r2SCAN+rVV10 gives I4/mmm WSi2(001) on I-4 Ti3Ge(100) a work of separation W_sep of 3.92 J/m^2, a shortest interatomic distance across the interface of 2.37 Å and a contact potential difference of 0.683 eV.